[r2SCAN+U] KWF6 (Immm): distance to the convex hull = 20 meV per atom, theoretical density = 2.99 g/cm³
[r2SCAN+U] Br6 Np1 Sn1 (P-31c, trigonal): volume per atom = 35 Å^3/atom
[r2SCAN] Co2 Hf3 Zr2 (C2/m, monoclinic): C11 = 184 GPa, C12 = 78.1 GPa, C13 = 85.8 GPa, C22 = 189 GPa, C23 = 80.1 GPa, C33 = 185 GPa
[r2SCAN] rubidium tetrafluoroaluminate (P4/mmm, tetragonal): ab-plane effective electron mass = 0.52 mₑ, c-axis electron effective mass = 0.50 mₑ